## (10-11) rhombohedral Co6Nb4Ta3 surface (space group R-3m), 12.6 Å thick layer
DFT-PBEsol results
electron work function: 4.2 eV

## tetragonal RhTaZr2 (space group P4/mmm), Sn substitutional on Ta, 1/8 substitution
BEEF-vdW results
DOS within ~0.4 eV of EF: 0.921 states/eV per atom

## cubic Ir7Ti4Si6 (space group Im-3m)
DFT-PBEsol results
DOS within ~0.4 eV of EF: 0.692 states/eV per atom

## tetragonal AgRhBa2N (space group P4/mmm)
mBEEF results
DOS within ~0.4 eV of EF: 0.388 states/eV per atom

## enargite-type Cu3PS4, Cr substitutional on Cu (site 1 of 2), 16.7% Cr doping
DFT-r2SCAN results
net spin magnetisation per cell: 5 μB
largest single-site spin moment (m_max): 3.827 μB

## Pb8Cd2SeS5Te4 (space group Cm)
DFT-r2SCAN results
effective mass of electrons: 0.23 m₀

## orthorhombic SnGa3Ni4Sr2 (space group C222), Tl substitutional on Ga (4-fold site), 1/9 substitution
WC results
DOS within ~0.4 eV of EF: 0.586 states/eV per atom

## (010) orthorhombic Al3La3Si surface (space group Imm2), 11.0 Å thick layer
DFT (LDA) results
electron work function: 3.4 eV